Simulation summary

methylated amorphous SiO2 (a model of SiOCH), with 2.8 Si-CH3 and 1.4 OH per nm², reaction Mo(PhEt)2 → Mo(PhEt)* + PhEt (Mo(PhEt)2 = bis(ethylbenzene)molybdenum), 1.45 nm² cell, gas at 10 Pa by transition-state theory on rev-vdW-DF2//r2SCAN+rVV10 (remark: not checked against measurements; one patch of a glass that a learned potential made; the slab may have a lower form) -> activation energy from the local Arrhenius slope for gaseous product desorption at 250 °C 0.52 eV, log10 of the first-order rate constant for desorption of the gaseous product in s⁻¹ at 250 °C 12.8
aminated monoclinic HfO2(001), with 3.8 bridging NH2 and 3.8 bridging OH per nm², reaction N-H* + MoO2Cl2 → N-MoO2Cl* + HCl, 1.06 nm² cell, gas at 10 Pa by transition-state theory on optB88-vdW//r2SCAN+rVV10 (remark: not checked against measurements; the slab has a lower form) -> activation energy from the local Arrhenius slope for gaseous product desorption at 250 °C 0.53 eV, log10 of the first-order rate constant for desorption of the gaseous product in s⁻¹ at 250 °C 10.6
NH2/NH-terminated amorphous Si3N4 (4.3 NH2/nm², 4.3 NH/nm²), reaction N-H* + Si(NCO)4 → N-Si(NCO)3* + HNCO, 1.16 nm² cell, gas at 10 Pa by transition-state theory on optB88-vdW//r2SCAN+rVV10 (remark: not checked against measurements; its edge-sharing tetrahedra may be unusually reactive; one patch of a glass that a learned potential made; the slab has a lower form) -> activation energy from the local Arrhenius slope for gaseous product desorption at 250 °C 0.51 eV, log10 of the first-order rate constant for desorption of the gaseous product in s⁻¹ at 250 °C 11.4